{"compound": "Sc at the coincidence interface of Cu(111) with Al-terminated α-Al2O3(0001)", "system": "one solute atom per 0.72 nm², matched at 13:4 surface cells, rotated by 13.9°, Al2O3 strained by -4.2% and -4.2%", "method": "RPBE", "remark": "not checked against measurements; an idealized interface, with no sites tried inside the Al2O3; the cell's two interfaces act on each other across the thin layer", "E_seg at the most favorable segregation site, relative to a substitutional site in bulk Cu (negative if bound) [eV]": -2.67}
{"compound": "HfZrO4", "space_group": "Pc", "system": "N on O's site next to Si on Hf's site, polar orthorhombic phase, Hf and Zr in alternate (001) planes, charge +3, at a 3-fold site of O, C1 symmetry, atom: the defect's Si, with 4 O and 1 N as neighbours", "method": "r²SCAN", "single-atom spring constant k_max along the stiffest direction with all other atoms clamped [eV/Å²]": 40.9, "on-site force constant along the intermediate principal axis (all other atoms fixed) [eV/Å²]": 31.1, "on-site force constant along the softest direction (all other atoms fixed) [eV/Å²]": 22.4}
{"compound": "cubic diamond (carbon)", "system": "complex of H in an interstitial position and a substitutional As atom, net spin 0 μB at charge +2 and 1 μB at charge +1", "method": "DD-r2SCAN", "remark": "the pair isn't bound at some charges; such barriers missed their lab check, and real ones can be far lower", "classical thermal barrier for hole capture from the 1D configuration-coordinate model, starting charge state +1 [eV]": 0.45}
{"compound": "hydrogen interstitial (H_i) in amorphous In-W oxide with In:W = 5:1", "system": "165-atom sample no. 6", "method": "HISS", "remark": "a learned potential made the glass; the activation energy is too high, to judge by measurements on In-Ga-Zn oxides", "activation energy for long-range migration out of the deepest trap site, charge +1 [eV]": 1.78}
{"compound": "single Sc atom on S-deficient freestanding monolayer 1T-HfS2, one S atom removed from the top surface", "system": "where it lands from below", "method": "r2SCAN+rVV10", "remark": "the spin state depends on the k-mesh", "Hirshfeld spin population of Sc, N↑ − N↓ [μ_B]": 0.37, "M_tot [μ_B]": 3}
{"compound": "the reaction Ir(acac)(CO)2* → Ir(acac)(CO)* + CO* on Ir(211) precovered with 6.6 CH3 per nm²", "system": "1.82 nm² cell, acac: acetylacetonate", "method": "RPBE//rev-vdW-DF2", "TS energy vs. gas-phase reactant [eV]": 2.54, "ΔE_TS relative to the clean surface (gas-phase reference for both) [eV]": 4.53}
{"compound": "[Ge(C6H5O)(OH)3(H2O)](aq)", "system": "trigonal bipyramidal, singlet, ligand bound by 1 phenolic O; ligand, in any protonation state: phenolate", "method": "B3LYP-D4/C-PCM with no outer waters", "largest harmonic vibrational wave number ν̃ [cm-1]": 3813}
{"compound": "SnF4(001) surface", "system": "reaction Sn* + 4 F* + 4 SiI4(g) → Sn vacancy + SnI4(g) + 4 SiFI3(g) at a top Sn atom (originally bonded to 6 F), 1.65 nm² cell", "method": "HSE06-D3(BJ)//r2SCAN+rVV10", "remark": "r2SCAN+rVV10 missed its lab check on which materials etch", "net reaction energy per atom removed [eV]": -0.58}
{"compound": "amorphous InGaZnO4 with 6.9 OH/nm²", "system": "band of the twist of SiH2 bonded to two O (mixed with the torsion of OH bonded to Si; one mode per cell) at the reacting site after the step O-SiH2(NEt2)* + H2O → O-SiH2(OH)* + HNEt2 (earlier: SiH2(NEt2)2 binds at O-H and loses NEt2 as HNEt2), 1.2 nm² cell", "method": "r2SCAN+rVV10", "remark": "such values missed their lab check in r2SCAN+rVV10; one small patch, and a learned potential made the glass; the product may have lower forms", "harmonic frequency [cm-1]": 732, "harmonic frequency with H replaced by D [cm-1]": 543}
{"compound": "titanium mononitride", "space_group": "Fm-3m, No. 225", "system": "open step along [11-2] on the Ti-terminated (111) surface, unreconstructed, one layer high", "method": "r2SCAN+rVV10 on rescaled PBEsol geometries", "remark": "not checked against measurements; run without spin, though a magnetic state lies lower; the unreconstructed terrace may be unstable against steps; a single point with large forces left, so relaxing it would change the energy; fitted to a few narrow terraces", "prefactor A of the repulsive energy per unit length A/w² between steps a distance w apart [meV Å]": 1036}
{"compound": "ferroelectric LiNbO3", "space_group": "R3c", "system": "Pd on Nb's site", "method": "DD-RSH-CAM", "Pd–O nearest-neighbour bond length for charge +1 [Å]": 1.94, "magnitude of the Pd displacement from its lattice site for defect charge +1 [Å]": 0.25, "Pd–O nearest-neighbour bond length for charge 0 [Å]": 1.94, "magnitude of the Pd displacement from its lattice site for defect charge 0 [Å]": 0.21, "Pd–O nearest-neighbour bond length for charge -1 [Å]": 1.96, "magnitude of the Pd displacement from its lattice site for defect charge -1 [Å]": 0.15}
{"compound": "MoO2Cl2 adsorbed on fluorinated monoclinic ZrO2(001), with 7.5 bridging F per nm²", "system": "coverage 0.93 per nm², intact", "method": "HSE06-D3//r2SCAN+rVV10", "remark": "not checked against measurements", "adsorption energy E_ads (negative = exothermic) [eV]": -2.17}